First-principles data

r2SCAN run on monoclinic titanium tungsten indium carbide Ti4W2In3C3 [#15] finished: volume = 15 Å³/atom
r2SCAN run on monoclinic dysprosium nickel boride Dy3Ni19B10 [#12] finished: volume = 10 Å³/atom
r2SCAN+U run on monoclinic AsCsF6Fe [#5] finished: volume = 19 Å³/atom
r2SCAN run on hexagonal scandium oxide ScO [#176] finished: volume = 16 Å³/atom
r2SCAN run on trigonal palladium rhodium iridium oxide PdRhIrO6 [#163] finished: volume = 11 Å³/atom
r2SCAN+rVV10 run on orthorhombic Ga2Se2SrTe2 [#66] finished: volume = 30 Å³/atom
r2SCAN run on ScNiGa4 [Cmcm] finished: volume = 16 Å³/atom
r2SCAN+rVV10 run on tetragonal lanthanum gallium bismuth nitride La7GaBi2N2 [#139] finished: volume = 28 Å³/atom
r2SCAN run on monoclinic AgAsO4 [#15] finished: volume = 15 Å³/atom
r2SCAN run on cubic lead promethium oxide Pb2Pm2O7 [#227] finished: volume = 14 Å³/atom
r2SCAN run on tetragonal ordered Hf0.5Zr0.5Co [#123] finished: volume = 16 Å³/atom
r2SCAN run on monoclinic barium copper molybdenum oxide Ba2CuMoO6 [#12] finished: volume = 14 Å³/atom
r2SCAN+rVV10 run on CsNaCeSe3 [P21/m] finished: volume = 33 Å³/atom
r2SCAN run on Y3IrAu2Zn3 [P-62m] finished: volume = 20 Å³/atom
r2SCAN run on tetragonal copper gallium chromium selenide CuGaCrSe4 [#91] finished: volume = 21 Å³/atom
r2SCAN run on orthorhombic F2Li5PS4 [#38] finished: volume = 15 Å³/atom